crystal & symmetry & case & functional & remark & me* [m0] \\
\hline
SiGe5N8 & Pm & -1.5% biaxial strain in the (001) plane & PBEsol & - & 0.30 \\
Ba2OTe & P3m1 & - & WC & - & 0.34 \\
CdS & - & sheet & GLLB-SC & - & 0.45 \\
Cd2As3I & C2/c & - & PBE & - & 0.25 \\
SnZrPb2O6 & Cm & - & PBEsol & - & 0.34 \\
Nb2LiKO6 & C2 & +2.4% (001) biaxial strain & PBEsol & doubtful & 3.01 \\
Rb2AgInCl6 double perovskite & Fm-3m & -1% biaxial strain in the (001) plane & r²SCAN & - & 0.30 \\
Zn5S3Se2 & Cm & uniaxial [001] strain of +1% & LDA & - & 0.12 \\